DFT results

* Cs2LiRhF6 [Fm-3m]: PET-MAD-S 1.6 (machine-learned potential) lowest optical phonon at the zone centre (negative if imaginary) -77.68 cm⁻¹
* Ba2CaSeO6 [Fm-3m]: DFT-r2SCAN bulk modulus 124 GPa
* C9H3F2NO2S [C2/c]: rVV10 shear modulus (Hill average) 4.33 GPa, Young's modulus (Hill average) 11.70 GPa, Poisson's ratio (Hill average) 0.351
* Ba2Sc2Sn2O [I4/mmm]: LAK (remark: doubtful: so small a gap may close between the k-points) median energy of the optical transitions 1.171 eV